Calculated properties

r2SCAN+rVV10 gives rhombohedral HgIn₄P₄S (space group R3m) a Bader partial charge averaged over Hg sites of 0.46 e, a Bader partial charge averaged over In sites of 0.99 e, a Bader partial charge averaged over P sites of -0.91 e and a Bader partial charge averaged over S sites of -0.76 e.
DFT (r2SCAN) predicts that orthorhombic CaMgNi₂In₄ (space group Amm2) has a Bader partial charge averaged over Ca sites of 1.34 e, a Bader partial charge averaged over Mg sites of 1.52 e, a Bader partial charge averaged over Ni sites of -0.91 e and a Bader partial charge averaged over In sites of -0.26 e.
r2SCAN+U predicts that orthorhombic Ba₄Y₂Cu₅PdO₁₄ (space group Pmmm) has a Bader partial charge averaged over Ba sites of 1.56 e, a Bader partial charge averaged over Y sites of 2.25 e, a Bader partial charge averaged over Cu sites of 1.11 e, a Bader partial charge averaged over Pd sites of 0.99 e and a Bader partial charge averaged over O sites of -1.23 e.
r2SCAN+rVV10 gives triclinic C₁₅H₁₆N₂O₃ (space group P1̄) a Bader partial charge averaged over C sites of 0.24 e, a Bader partial charge averaged over H sites of 0.18 e, a Bader partial charge averaged over O sites of -1.24 e and a Bader partial charge averaged over N sites of -1.36 e.
DFT (r2SCAN) gives monoclinic Pd₆ZnIn₃ (space group P2₁/m) a Bader partial charge averaged over Pd sites of -0.43 e, a Bader partial charge averaged over Zn sites of 0.45 e and a Bader partial charge averaged over In sites of 0.71 e.
DFT (r2SCAN) predicts that monoclinic Sr₃Al₂Ge₂ (space group C2/m) has a Bader partial charge averaged over Sr sites of 1.34 e, a Bader partial charge averaged over Al sites of -0.25 e and a Bader partial charge averaged over Ge sites of -1.76 e.
DFT (r2SCAN) gives trigonal YGa₂Ge₂ (space group P3̄m1) a Bader partial charge averaged over Y sites of 1.67 e, a Bader partial charge averaged over Ga sites of 0.20 e and a Bader partial charge averaged over Ge sites of -1.04 e.
DFT (r2SCAN) gives orthorhombic MgMnB₁₄ (space group Imma) a Bader partial charge averaged over Mg sites of 1.72 e, a Bader partial charge averaged over Mn sites of 1.12 e and a Bader partial charge averaged over B sites of -0.20 e.
DFT (r2SCAN) predicts that tetragonal ordered TiFeCoGa₀.₅Al₀.₅ (space group P4̄m2) has a Bader partial charge averaged over Ti sites of 1.36 e, a Bader partial charge averaged over Fe sites of -1.01 e, a Bader partial charge averaged over Co sites of -1.27 e, a Bader partial charge averaged over Ga sites of -0.02 e and a Bader partial charge averaged over Al sites of 1.85 e.
DFT (r2SCAN) predicts that cubic Li₃Au (space group Fm3̄m) has a Bader partial charge averaged over Li sites of 0.85 e and a Bader partial charge averaged over Au sites of -2.55 e.
r2SCAN+rVV10 gives C2H8NO2P (space group P21/c) a Bader partial charge averaged over C sites of -0.56 e, a Bader partial charge averaged over H sites of 0.24 e, a Bader partial charge averaged over P sites of 3.47 e, a Bader partial charge averaged over O sites of -1.54 e and a Bader partial charge averaged over N sites of -1.21 e.
DFT (r2SCAN) predicts that monoclinic K₂LiVO₄ (space group C2/m) has a Bader partial charge averaged over K sites of 0.85 e, a Bader partial charge averaged over Li sites of 0.90 e, a Bader partial charge averaged over V sites of 2.21 e and a Bader partial charge averaged over O sites of -1.20 e.
r2SCAN+U+rVV10 gives Cs2NaVCl6 (space group Fm-3m) a Bader partial charge averaged over Cs sites of 0.87 e, a Bader partial charge averaged over Na sites of 0.89 e, a Bader partial charge averaged over V sites of 1.80 e and a Bader partial charge averaged over Cl sites of -0.74 e.
DFT (r2SCAN) gives tetragonal ordered YPd₂Sn₀.₅Ge₁.₅ (space group P4̄m2) a Bader partial charge averaged over Y sites of 1.79 e, a Bader partial charge averaged over Pd sites of -0.85 e, a Bader partial charge averaged over Sn sites of 0.35 e and a Bader partial charge averaged over Ge sites of -0.17 e.
r2SCAN+rVV10 predicts that Cs3KTh2Te6 (space group C2/m) has a Bader partial charge averaged over Cs sites of 0.76 e, a Bader partial charge averaged over K sites of 0.79 e, a Bader partial charge averaged over Th sites of 2.06 e and a Bader partial charge averaged over Te sites of -1.20 e.
DFT (r2SCAN) predicts that monoclinic AgBS₄O₁₄ (space group P2₁/c) has a Bader partial charge averaged over Ag sites of 0.87 e, a Bader partial charge averaged over B sites of 2.45 e, a Bader partial charge averaged over S sites of 3.95 e and a Bader partial charge averaged over O sites of -1.37 e.
r2SCAN+rVV10 gives trigonal Bi₂Sn₅S₈ (space group P3̄m1) a Bader partial charge averaged over Bi sites of 1.29 e, a Bader partial charge averaged over Sn sites of 1.06 e and a Bader partial charge averaged over S sites of -0.99 e.
DFT (r2SCAN) gives orthorhombic Sc₂MnCo₂ (space group Immm) a Bader partial charge averaged over Sc sites of 1.49 e, a Bader partial charge averaged over Mn sites of -0.20 e and a Bader partial charge averaged over Co sites of -1.39 e.
DFT (r2SCAN) predicts that orthorhombic ZrRhIn (space group Pnma) has a Bader partial charge averaged over Zr sites of 1.55 e, a Bader partial charge averaged over Rh sites of -1.55 e and a Bader partial charge averaged over In sites of 0.00 e.
DFT (r2SCAN) gives CaCu5-type ThFe₅ a Bader partial charge averaged over Th sites of 1.51 e and a Bader partial charge averaged over Fe sites of -0.30 e.
DFT (r2SCAN) gives tetragonal Mg₄PdGa (space group I422) a Bader partial charge averaged over Mg sites of 1.23 e, a Bader partial charge averaged over Pd sites of -2.80 e and a Bader partial charge averaged over Ga sites of -2.11 e.
r2SCAN+rVV10 gives C5H4BrCl2CuN (space group C2/c) a Bader partial charge averaged over N sites of -1.31 e, a Bader partial charge averaged over H sites of 0.12 e, a Bader partial charge averaged over Cu sites of 1.03 e, a Bader partial charge averaged over C sites of 0.20 e, a Bader partial charge averaged over Br sites of -0.02 e and a Bader partial charge averaged over Cl sites of -0.59 e.
DFT (r2SCAN) gives tetragonal Pd₃Pt₄In (space group I4/mmm) a Bader partial charge averaged over Pd sites of 0.05 e, a Bader partial charge averaged over Pt sites of -0.31 e and a Bader partial charge averaged over In sites of 1.08 e.
DFT (r2SCAN) predicts that MnZr4S8 (space group F-43m) has a Bader partial charge averaged over Mn sites of 1.27 e, a Bader partial charge averaged over Zr sites of 2.08 e and a Bader partial charge averaged over S sites of -1.20 e.